First-principles data

Ti4RuFe3 [I4/mmm] (-0.75% biaxial strain in the (001) plane) was studied in GGA-PBEsol, where its theoretical electronic band gap equals 0.00 eV. CrS2 [Pa-3] was studied in DFT-LDA, where its magnetic moment per atom equals 0.68 μ_B/atom. Within HSE, MgSn2HgSe4 [Imma] (Imma-type order, 62% pairs of dissimilar atoms) is found to have a theoretical electronic band gap of 0.00 eV. When unstrained SiC (4H, P63mc) is measured, the hole mass is 1 m_e (density-of-states). SiC [P3m1] (under biaxial strain of +2% in the (11-20) plane, other dimensions fixed) was studied in revTPSS, where its orientationally averaged effective hole mass (harmonic average) equals 0.598 m_e.